crystal	space group	functional	result
K2CoInH6	Fm-3m	DFT-r2SCAN	density 3.41 g/cm³; energy above competing phases 83 meV/atom; cohesive energy 2.43 eV/atom
BaSi	Cmcm	r²SCAN+rVV10	highest plasma frequency 2.53 eV; ratio of the highest to the middle plasma frequency 1.9
hexagonal CsLuO2	P63/mmc	r²SCAN, of the electrons alone, at long wavelengths	refractive index 1.984; birefringence 0.049
monoclinic CaHgCl4	P21/c	r²SCAN+rVV10	volume 27.1 Å³/atom